First-principles data

r2SCAN run on indium telluride (InTe), free-standing 2D crystal finished: electron affinity = 3.7 eV
HSEsol run on MoS2, sheet, two layers, turned 180°, S over S finished: electron affinity = 4.0 eV